Simulation summary

Within PBE+U, Ba4FeVO8 in Cmmm is found to have a total magnetic moment per atom of 0.00 μ_B/atom. MnFePd₃Ni₃ in P4̄m2, #115 was studied in DFT (PBEsol), where its total magnetic moment per atom equals 1.21 μ_B/atom. KCo₂Hg₉ in P6/mmm, #191 ([11̄00] axis strained uniaxially by +2%) was studied in DFT (PBEsol), where its total magnetic moment per atom equals 0.21 μ_B/atom. Within DFT (PBEsol), iron digermanide in Fmmm, #69 (+4.5% [100]/[001] shear strain) is found to have a total magnetic moment per atom of 0.00 μ_B/atom.